Calculated properties

Within DD-RSH-CAM, the O self-interstitial in hexagonal La₂O₃ [#164] is found to have a zero phonon line (electron capture at charge +1) of 4.95 eV, a relaxation energy (electron capture at charge +1) of 1.38 eV, an emission peak if radiative (electron capture at charge +1) of 3.57 eV and an emission width at 300 K (electron capture at charge +1) of 0.93 eV.

A (110) slab of HgSe₄Zn₃ [#31] (terminated by Se over Zn and Se) was studied in r2SCAN+rVV10, where its tensile surface stress averaged over directions equals 0.3 N/m.

Within r²SCAN, a (001) slab of B₆Rh₈Sr₃ [#69] (terminated by 3 Rh over 2 B) is found to have a work function of 4.20 eV.

A (010) slab of rokühnite (FeCl₂·2H₂O) (terminated by 2 H over O and FeCl₂) was studied in r2SCAN+U+rVV10, where its moment within spheres of topmost atoms (Fe) equals 3.41 μB.